With ωB97X-D3(BJ), we obtain for the gas-phase abstraction RuH2(PF3)4 + CH3 → RuH(PF3)4 + CH4 a Hirshfeld charge on the Ru in the first product of -0.03 e, a C-H distance (new bond in the second product) of 1.10 Å, a C-H Mayer bond order (new bond in the second product) of 1.00 and a Hirshfeld charge on the C in the second product of -0.17 e.
Calculations on the gas-phase abstraction Ru(C2H5)Cp(CO)2 + F → Ru(CH3CH)Cp(CO)2 + HF with ωB97X-D3(BJ) yield a Hirshfeld charge on the Ru in the first product of 0.33 e, a F-H distance (new bond in the second product) of 0.93 Å, a F-H Mayer bond order (new bond in the second product) of 0.97 and a Hirshfeld charge on the F in the second product of -0.22 e.